According to PBE0-D3(BJ), gaseous NbH3Cp2 has a minimum centre–ligand Nb–C bond length of 2.378 Å, a r$_{max}$(Nb–C) between the central atom and its ligands of 2.392 Å, a minimum centre–ligand Nb–H bond length of 1.730 Å, a r$_{max}$(Nb–H) between the central atom and its ligands of 1.745 Å, an IAO atomic charge at the Nb center of 0.72 e and an atoms-in-molecules (AIM) charge of the central Nb of 1.69 e.

At the ωB97X-D3(BJ) level, gaseous Nb(vinyl)Cl4⁺ (doublet, rearranged, cation of: tetrachloro(vinyl)niobium) shows a shortest Nb–C distance of 2.339 Å and a shortest Nb–Cl distance of 2.220 Å.